Calculated properties

compound  space group  method  result
orthorhombic EuAuIn4  Cmcm, No. 63  DFT-r2SCAN  nearest neighbours (Au–In) 2.77 Å; nearest neighbours (In–In) 3.05 Å; nearest neighbours (Eu–In) 3.21 Å
tetragonal Y2Cu3AuGa4  P-4m2, No. 115  DFT-r2SCAN  nearest neighbours (Cu–Ga) 2.34 Å; nearest neighbours (Au–Ga) 2.53 Å; nearest neighbours (Y–Ga) 3.14 Å
trigonal BiCdInBr6  P-31c, No. 163  r2SCAN+rVV10  quadrupole coupling size (Br) 155 MHz; highest NQR line (Br) 80.8 MHz
orthorhombic Mo2Pd3Pt  Pmm2, No. 25  DFT-r2SCAN  resistivity times mean free path along worst axis 16.4 ×10⁻¹⁶ Ω m²
SrPdCuSb2  I-4m2  DFT-r2SCAN  volume 23.3 Å³/atom
tetragonal Li3AgAt4  I-42m, No. 121  r2SCAN+rVV10 shifted to the HSE06 gap  onset of direct absorption at 1 per μm 3.30 eV; calculated onset above band gap 0.02 eV; onset of direct absorption at 10 per μm 4.20 eV; direct absorption at 589 nm 0.00 per μm; efficiency of an ideal solar cell 0.5 μm thick by direct absorption 2.2 %
Tl4CdV5O15Cl  P4  DFT-r2SCAN  electron mass (in the ab plane) 6.8 m_e
tetragonal MoFeRhPt  I-4m2, No. 119  DFT-r2SCAN  nearest neighbours (Fe–Rh) 2.71 Å; nearest neighbours (Mo–Pt) 2.71 Å; nearest neighbours (Mo–Rh) 2.71 Å
tetragonal Ca2Pt4GeAs3  P-4m2, No. 115  DFT-r2SCAN  volume 19.1 Å³/atom
rhombohedral K3TaTeSe3  R3m, No. 160  r2SCAN+rVV10  distance to the next valence band 0.00 eV
orthorhombic Pd2Cu3Au  Cmmm, No. 65  DFT-r2SCAN  interband ε2 (3 eV) 10; interband ε2 (5 eV) 5.1
monoclinic Na2Tl3InBr6  C2/m, No. 12  r2SCAN+rVV10  mean electron mass 0.40 m_e
tetragonal HfPd7Ga2  I4/mmm, No. 139  DFT-r2SCAN  nearest neighbours (Pd–Ga) 2.50 Å; nearest neighbours (Hf–Pd) 2.80 Å; nearest neighbours (Pd–Pd) 2.80 Å
monoclinic PbNbF7  P21/m, No. 11  r2SCAN shifted to the HSE06 gap  refractive index at 589 nm (along b) 1.75; refractive index at 589 nm (along a) 1.75; refractive index at 589 nm (perpendicular to the ab plane) 1.76
rhombohedral rhodium triiodide  R-3, No. 148  r2SCAN shifted to the HSE06 gap + SOC  calculated onset above band gap 0.14 eV; onset of direct absorption at 10 per μm 2.11 eV; direct absorption at 589 nm 9.6 per μm; efficiency of an ideal solar cell 0.5 μm thick by direct absorption 21.4 %
rhombohedral Zr3Pd4  R-3, No. 148  DFT-r2SCAN  field gradient Vzz (Zr) -2.44 ×10²¹ V/m²; field gradient's asymmetry (Zr) 0.22; quadrupole coupling size (Zr) 10.4 MHz; highest NQR line (Zr) 3.08 MHz
Na2LiScBr6  R3  r2SCAN+rVV10  volume 26.9 Å³/atom
monoclinic CuNi2(PO4)2  P21/c, No. 14  r2SCAN+U  mean Bader charge (Cu) 1.29 e; mean Bader charge (Ni) 1.41 e; mean Bader charge (P) 3.87 e; mean Bader charge (O) -1.48 e
Li2ZnSiTe4  I-4  r2SCAN+rVV10  electrons per atom (filled shells, Zn 3d) 10; band centre from the valence band top (filled shells, Zn 3d) -6.59 eV; electrons per atom (filled shells, Si 3p) 2.5; electrons per atom (filled shells, Te 5s) 1.8; band centre from the valence band top (filled shells, Te 5s) -10.60 eV; electrons per atom (filled shells, Te 5p) 4.7
BaSrBr2F2  P4mm  DFT-r2SCAN  electron density of states mass 0.61 m_e; effective density of conduction states at 300 K 1.2e+19 per cm³; distance to the next conduction band 0.45 eV; hole mass 3.7 m_e; hole density of states mass 5.8 m_e; effective density of valence states at 300 K 3.5e+20 per cm³
trigonal Y2PdPt3In2  P3m1, No. 156  DFT-r2SCAN  bulk modulus 127 GPa
CrNi12Al3  P4/mmm  DFT-r2SCAN  energy of formation -0.32 eV/atom
tetragonal potassium manganese trifluoride  I4/mcm, No. 140  r2SCAN+U  mean electron mass 0.53 m_e
Cs6PbS4  P63mc  r2SCAN+rVV10  bulk over shear modulus 2.83; longitudinal sound speed 2.39 km/s; transverse sound speed 1.17 km/s; mean sound speed 1.32 km/s; Debye temperature 115 K; minimum lattice thermal conductivity 0.23 W/(m K)